Computed values

Q: What does rev-vdW-DF2 give for the surface step BHOC(CF3)(CHC(CF3)(O))* → BOC(CF3)(CHC(CF3)(O))* + H* on the Ir(111) surface (remark: the barrier may be too low, as DFT didn't follow the whole path)?
A: The d_TS(B-H), breaking bond is 1.60 angstrom, the magnitude of the TS imaginary frequency with the slab atoms held fixed is 250 1/cm, the net Bader charge on the adsorbate in the activated complex is -0.70 e and the ΔE_ZPE‡ for the forward reaction is -0.16 eV.

Q: What does rev-vdW-DF2 give for the reaction BH3* + Cl* → BH2* + HCl* on Mo(110) precovered with 5.3 Cl per nm² (1.12 nm² cell) (remark: the layer rearranges into a higher form than its reference, and a lower one may exist)?
A: The d_TS(B-H), breaking bond is 1.77 angstrom, the d(H–Cl) at the transition state for the incipient bond is 1.40 angstrom, the magnitude of the TS imaginary frequency with the slab atoms held fixed is 377 1/cm, the net Bader charge on the adsorbate in the activated complex is -0.82 e and the ΔE_ZPE‡ for the forward reaction is -0.10 eV.

Task: estimate the rev-vdW-DF2 result for the surface step BHOC(CF3)(CHC(CF3)(O))* → BOC(CF3)(CHC(CF3)(O))* + H* on the Rh(211) surface.
Answer: d_TS(B-H), breaking bond 1.79 angstrom, magnitude of the TS imaginary frequency with the slab atoms held fixed 373 1/cm, net Bader charge on the adsorbate in the activated complex -0.74 e and ΔE_ZPE‡ for the forward reaction -0.02 eV